With PBEsol, we obtain for InMn7Ti in Imm2 (remark: doubtful: the cell and its end members may not have kept one structure) an enthalpy of mixing ΔH_mix from the I4/mmm end members Ti8In and Mn8In of -41.27 meV atom⁻¹.